Calculated properties

We ran vdW-DF-cx on YSeF (P63/mmc) (remark: doubtful: it includes the strain energy of another functional's geometry) and found that its formation enthalpy is -3.0 eV/atom. We ran MS-PBEl on monoclinic Pd2Hf2Te7Cl (C2/m, #12) (pair in the close arrangement) and found that its D(E) averaged from about 0.4 eV below to about 0.4 eV above EF is 0.403 states/eV per atom. We ran PBEsol on the (10-10) surface of trigonal Ti2NbC3 (P-3m1, #164) (thickness t = 10.7 Å) and found that its surface energy γ is 4.0 J/m². We ran SevenNet-l3i5 (machine-learned potential) on Li2CdGeS4 (Pmn21) and found that its formation enthalpy is -0.9 eV/atom. When TeSeO4 (Pmc21) is calculated with RS-DDH, the median optical transition energy is 8.731 eV. When selenium-site chlorine (Cl_Se) in tetragonal AgScSe2 (P-421m, #113) (1 of 16 replaced) is calculated with r2SCAN, the lattice parameter along the a axis is 6.636 Å, the c is 3.995 Å, the ⟨d⟩ from the doped site to its 5 NNs is 2.895 Å and the relative change in volume per atom is 0.299 %. When a neutral Pt vacancy (next to 2 Mg, 8 Pt and 2 Sn) in MgPt6Sn (P4/mmm) (32-atom cell) is calculated with PBEsol, the D(E) averaged from about 0.4 eV below to about 0.4 eV above EF is 0.617 states/eV per atom. When tetragonal AuAgCs10O4Te2 (I4/mmm, #139) is calculated with rMS-RPBEl (remark: doubtful), the average electron effective mass is 0.63 m_0.